Computed values

r2SCAN+U shifted to the HSE06 gap gives Lu2Mn2O7 [Fd-3m] a direct absorption at 589 nm of 0.00 per μm and an efficiency of an ideal solar cell 0.5 μm thick by direct absorption of 6.3 %.
r2SCAN shifted to the HSE06 gap gives LiHfIrSi [F-43m] a direct absorption at 589 nm of 0.00 per μm and an efficiency of an ideal solar cell 0.5 μm thick by direct absorption of 3.2 %.
r2SCAN shifted to the HSE06 gap predicts that RuTl2NaF6 [Fm-3m] has a direct absorption at 589 nm of 0.00 per μm and an efficiency of an ideal solar cell 0.5 μm thick by direct absorption of 0.2 %.
r2SCAN shifted to the HSE06 gap predicts that BiGa8As7 [F-43m] has a direct absorption at 589 nm of 9.5 per μm and an efficiency of an ideal solar cell 0.5 μm thick by direct absorption of 16.0 %.
r2SCAN shifted to the HSE06 gap + spin-orbit coupling predicts that UThCs2S6 [Fm-3m] has a direct absorption at 589 nm of 11 per μm and an efficiency of an ideal solar cell 0.5 μm thick by direct absorption of 23.7 %.
r2SCAN+rVV10 shifted to the HSE06 gap predicts that KAg3HfS4 [P-43m] has a direct absorption at 589 nm of 0.00 per μm and an efficiency of an ideal solar cell 0.5 μm thick by direct absorption of 2.3 %.
r2SCAN+rVV10 shifted to the HSE06 gap predicts that InBiFr2I6 [Fm-3m] has a direct absorption at 589 nm of 47 per μm and an efficiency of an ideal solar cell 0.5 μm thick by direct absorption of 11.2 %.
r2SCAN shifted to the HSE06 gap + spin-orbit coupling predicts that Pb2K2O3 [I213] has a direct absorption at 589 nm of 1.8 per μm and an efficiency of an ideal solar cell 0.5 μm thick by direct absorption of 22.8 %.
r2SCAN+rVV10 shifted to the HSE06 gap predicts that cubic PbCsCl3 [Pm-3m] has a direct absorption at 589 nm of 0.00 per μm and an efficiency of an ideal solar cell 0.5 μm thick by direct absorption of 8.9 %.
r2SCAN shifted to the HSE06 gap gives Cr2MgSe4 [Fd-3m] a direct absorption at 589 nm of 0.00 per μm and an efficiency of an ideal solar cell 0.5 μm thick by direct absorption of 12.8 %.
r2SCAN+rVV10 shifted to the HSE06 gap gives GaLiRb2Br6 [Fm-3m] a direct absorption at 589 nm of 0.00 per μm and an efficiency of an ideal solar cell 0.5 μm thick by direct absorption of 4.1 %.
r2SCAN shifted to the HSE06 gap predicts that GaCoTaLi [F-43m] has a direct absorption at 589 nm of 7.1 per μm and an efficiency of an ideal solar cell 0.5 μm thick by direct absorption of 16.5 %.
r2SCAN shifted to the HSE06 gap + spin-orbit coupling gives AgCu4Pa [F-43m] a direct absorption at 589 nm of 75 per μm and an efficiency of an ideal solar cell 0.5 μm thick by direct absorption of 7.2 %.
r2SCAN+U shifted to the HSE06 gap gives Cu3Fe4CmO12 [Im-3] a direct absorption at 589 nm of 4.5 per μm and an efficiency of an ideal solar cell 0.5 μm thick by direct absorption of 21.1 %.
r2SCAN shifted to the HSE06 gap gives NiHfSi [F-43m] a direct absorption at 589 nm of 36 per μm and an efficiency of an ideal solar cell 0.5 μm thick by direct absorption of 13.3 %.
r2SCAN shifted to the HSE06 gap gives half-Heusler PbNiTi a direct absorption at 589 nm of 68 per μm and an efficiency of an ideal solar cell 0.5 μm thick by direct absorption of 4.6 %.
r2SCAN shifted to the HSE06 gap gives PbNaFr2F6 [Fm-3m] a direct absorption at 589 nm of 0.00 per μm and an efficiency of an ideal solar cell 0.5 μm thick by direct absorption of 6.0 %.
r2SCAN shifted to the HSE06 gap gives WSc2H6 [Fm-3m] a direct absorption at 589 nm of 15 per μm and an efficiency of an ideal solar cell 0.5 μm thick by direct absorption of 29.2 %.
r2SCAN shifted to the HSE06 gap predicts that rock-salt AgBr [Fm-3m] has a direct absorption at 589 nm of 0.00 per μm and an efficiency of an ideal solar cell 0.5 μm thick by direct absorption of 0.2 %.
r2SCAN shifted to the HSE06 gap predicts that NiSmSb [F-43m] has a direct absorption at 589 nm of 46 per μm and an efficiency of an ideal solar cell 0.5 μm thick by direct absorption of 5.9 %.
r2SCAN shifted to the HSE06 gap gives InPtHfLi [F-43m] a direct absorption at 589 nm of 0.00 per μm and an efficiency of an ideal solar cell 0.5 μm thick by direct absorption of 9.1 %.
r2SCAN shifted to the HSE06 gap gives La3Cu3Sb4 [I-43d] a direct absorption at 589 nm of 59 per μm and an efficiency of an ideal solar cell 0.5 μm thick by direct absorption of 14.5 %.
r2SCAN+rVV10 shifted to the HSE06 gap gives CaPo [Fm-3m] a direct absorption at 589 nm of 0.00 per μm and an efficiency of an ideal solar cell 0.5 μm thick by direct absorption of 9.0 %.
r2SCAN shifted to the HSE06 gap gives TiMnRhGe [F-43m] a direct absorption at 589 nm of 11 per μm and an efficiency of an ideal solar cell 0.5 μm thick by direct absorption of 18.6 %.